Calculated properties

Calculations on cubic perovskite TiLaO$_{3}$ with LAK yield a near-Fermi-level density of states (DOS, window half-width ≈ 0.4 eV) of 0.451 states/eV per atom.

Calculations on a neutral Ti vacancy in TiAlC2 (R-3m) (28-atom cell) with DFT-PBE yield a near-Fermi-level density of states (DOS, window half-width ≈ 0.4 eV) of 0.513 states/eV per atom.

Calculations on neutral interstitial silicon in trigonal MoSi$_{4}$C$_{5}$ (P3m1, trigonal) (calculated in a cell of 40 atoms) with DFT-PBEsol yield a near-Fermi-level density of states (DOS, window half-width ≈ 0.4 eV) of 0.217 states/eV per atom.

Calculations on an antimony substitutional on selenium in trigonal NbTa$_{3}$S$_{7}$Se (P3m1, trigonal) (substitution level 1/4) with optB88-vdW (remark: doubtful) yield a near-Fermi-level density of states (DOS, window half-width ≈ 0.4 eV) of 0.632 states/eV per atom.

Calculations on a gallium substitutional on molybdenum in tetragonal MoSiC$_{2}$ (P-4m2, tetragonal) (substitution level 1/8) with DFT (LDA) yield a near-Fermi-level density of states (DOS, window half-width ≈ 0.4 eV) of 0.583 states/eV per atom.

Calculations on a tantalum substitutional on niobium (site 1 of 6) in trigonal Nb$_{2}$CN (P3m1, trigonal) (5.56% Ta doping) with DFT-r2SCAN yield a near-Fermi-level density of states (DOS, window half-width ≈ 0.4 eV) of 0.381 states/eV per atom.

Calculations on orthorhombic Al$_{6}$ZrHf (Cmcm, orthorhombic) with AM05 (remark: doubtful) yield a near-Fermi-level density of states (DOS, window half-width ≈ 0.4 eV) of 0.258 states/eV per atom.

With DFT-PBEsol, we obtain for rhombohedral Ge$_{4}$Si$_{3}$C (R3m, rhombohedral) a near-Fermi-level density of states (DOS, window half-width ≈ 0.4 eV) of 0.118 states/eV per atom.

Calculations on a neutral O vacancy (site 3 of 8) in NbWTi2O8 (Pm) (24-atom cell) with DFT-r2SCAN yield a near-Fermi-level density of states (DOS, window half-width ≈ 0.4 eV) of 0.361 states/eV per atom.

Calculations on Ni2CuIn (P-6m2) with DFT-r2SCAN yield a near-Fermi-level density of states (DOS, window half-width ≈ 0.4 eV) of 0.707 states/eV per atom.

With DFT-PBEsol, we obtain for hexagonal Al$_{5}$Mo (P6$_{3}$22, hexagonal) a near-Fermi-level density of states (DOS, window half-width ≈ 0.4 eV) of 0.203 states/eV per atom.

With DFT-PBE, we obtain for a zinc substitutional on aluminum (6-fold site) in δ-Al$_{3}$Pd$_{2}$ (substitution level 1/18) a near-Fermi-level density of states (DOS, window half-width ≈ 0.4 eV) of 0.262 states/eV per atom.

Calculations on orthorhombic IrRu$_{2}$HfO$_{8}$ (Immm, orthorhombic) with DFT-PBEsol yield a near-Fermi-level density of states (DOS, window half-width ≈ 0.4 eV) of 0.604 states/eV per atom.

Calculations on a neutral nickel-on-silicon antisite defect in δ-Ni$_{2}$Si (calculated in a cell of 24 atoms) with DFT-PBEsol yield a near-Fermi-level density of states (DOS, window half-width ≈ 0.4 eV) of 0.565 states/eV per atom.

With DFT (LDA), we obtain for a magnesium substitutional on mercury in cubic Hg$_{4}$Pt (Im-3m, cubic) (5% Mg doping) a near-Fermi-level density of states (DOS, window half-width ≈ 0.4 eV) of 0.079 states/eV per atom.

With DFT-PBEsol, we obtain for the neutral oxygen interstitial in cubic Ti$_{2}$C (calculated in a cell of 24 atoms) a near-Fermi-level density of states (DOS, window half-width ≈ 0.4 eV) of 0.508 states/eV per atom.